Calculated properties

the aqueous equilibrium [Cu(C2H8N2)2(H2O)2]²⁺ + C2H8N2 ⇌ [Cu(C2H8N2)3]²⁺ + 2 H2O, ligand, in any protonation state: ethylenediamine / LC-ωPBE-D3(BJ)/SMD//B3LYP-D4 with no outer waters (remark: the same calculation in ωB97M-V/SMD missed its lab check; the method's mean absolute error on like measurements is 10.4 log units) / log10 of the binding constant at 25 °C 3.1
Ru (space group Fm-3m), under a constant hydrostatic tension of 2 GPa, in tension along [100], other stresses relaxed, stress and strain counted from the hydrostatic state / RPBE (remark: past the first instability in r2SCAN) / true tensile stress (at 22.5% tensile strain) 42.7 GPa / true tensile stress (at 25% tensile strain) 42.4 GPa / true tensile stress (at 27.5% tensile strain) 41.9 GPa / true tensile stress (at 30% tensile strain) 41.3 GPa
orthorhombic PdSi (space group Pnma), free-standing 0.69 nm thick (010) film, 4-atomic-layer film with current flowing along [001] at 300 K / RPBE on rescaled r2SCAN geometries (remark: not checked against measurements) / ballistic conductance per width 3.35 G₀/nm / ballistic conductance per cross-sectional area 0.372 ×10¹⁵ S/m² / ratio to the bulk's ballistic conductance per area 0.843 / ratio to the bulk's conductivity (at the same constant relaxation time) 0.606
zinc blende InP (space group F4̄3m), Be_In–P_In center, charge 0, Cs symmetry, local vibrational mode: the 6th highest of 13 found about its light atoms, mostly of atoms other than the defect's Be and P, in a phonon gap / DFT-r2SCAN (remark: its lab check passed, but had no case like this; further local modes may be missing) / harmonic wavenumber 278 cm-1
cubic SiC (space group F4̄3m), W on Si's site at the C core of the Lomer edge dislocation, Burgers vector 1/2⟨110⟩, line along ⟨110⟩, glide plane (001), core structure: 5/7 ring, one defect per 12.3 Å of line / DFT-r2SCAN (remark: not checked against measurements; the crystal between the cell's cores is strongly sheared) / transition level above the bulk valence band (+2/+1, at the core) 0.49 eV / transition level above the bulk valence band (+1/0, at the core) 0.83 eV / transition level above the bulk valence band (+2/+1, in the bulk) 0.81 eV / transition level above the bulk valence band (+1/0, in the bulk) 1.39 eV
gaseous PF5, name: phosphorus pentafluoride / G0W0@ωB97X-D3(BJ)//ωB97X-D3(BJ) / binding energy of occupied level 1 (counted from the highest, with levels of like energy grouped) 15.7 eV / binding energy of occupied level 2 (counted from the highest, with levels of like energy grouped) 16.4 eV / binding energy of occupied level 3 (counted from the highest, with levels of like energy grouped) 16.8 eV / binding energy of occupied level 4 (counted from the highest, with levels of like energy grouped) 17.3 eV / binding energy of occupied level 5 (counted from the highest, with levels of like energy grouped) 17.8 eV / binding energy of occupied level 6 (counted from the highest, with levels of like energy grouped) 18.5 eV
zinc blende CdTe, Sb_Cd center, M_tot = 0 μ_B at q = +1, M_tot = 1 μ_B at q = 0 / r2SCAN + one-dimensional multiphonon theory with HSE06 coupling (remark: one vibration describes it poorly; other routes probably dominate; such values missed their lab check badly, and real capture can be far faster) / direct multiphonon capture cross-section at 300 K (electron capture at charge +1) 7.7e-17 cm²
product complex of the gas-phase ligand exchange Rh(acac)(cod) + AlI3 → Rh(cod)I + Al(acac)I2, singlet; acac: acetylacetonate, cod: 1,5-cyclooctadiene / r2SCAN-D4//ωB97X-D3(BJ) (remark: not checked against measurements) / enthalpy at 298 K relative to the separated reactants -213.4 kJ/mol
a single Ir adatom at an A step (with a square microfacet) of Pt(111) / DFT-PBEsol (remark: the same calculation in r2SCAN+rVV10 missed its lab check on metal adatoms; functionals disagree on its spin) / adsorption energy at the step's foot, from the free atom (negative if bound) -6.963 eV
vitreous SnO₂, reaction Sn-O + H2O → Sn-OH + H-O of one molecule with one Sn-O bond, single typical site: bond length 2.05 Å, Sn under attack with 6 O neighbors, departing O with 3 Sn neighbors and angles to the bond of 102° and 130° / r2SCAN+rVV10 (remark: this method missed its lab check on reaction energies; a learned potential made the glass; other bonds change too; the search is unsure in glasses with a metal; the attacked bond doesn't fully break; includes a lasting rearrangement of the glass) / reaction energy (from the free gas and the empty glass, negative if favourable) 0.41 eV
the reaction SiH2I2* → SiH2I* + I* on Si-terminated IrSi(011) (axes b < a < c) precovered with 8.9 Cl per nm², 1.57 nm² cell / harmonic transition-state theory on RPBE//rev-vdW-DF2 (remark: it may split as it lands; DFT didn't follow the whole path; the reactant is unbound in this method, so this means little) / log10 of the forward rate constant in s⁻¹ (200 °C) -11.5 / log10 of the forward rate constant in s⁻¹ (300 °C) -7.5 / log10 of the forward rate constant in s⁻¹ (400 °C) -4.6
amorphous InGaO_x (In/Ga = 1/2), Ga atom (bonded to 4 O; to 5 O without the defect; 2.58 Å from the defect) at an O vacancy (charge +2; the missing O was bonded to 1 In and 2 Ga; nearest metals In at 2.4 Å, Ga at 2.5 Å, Ga at 2.6 Å, Ga at 2.8 Å and Ga at 3.2 Å) / DFT-r2SCAN (remark: such values missed their lab check; a learned potential made the glass; includes a lasting rearrangement of the glass; the sign means little, as η is near 1) / quadrupole coupling C_Q of ⁷¹Ga -25.1 MHz / field-gradient asymmetry η 0.94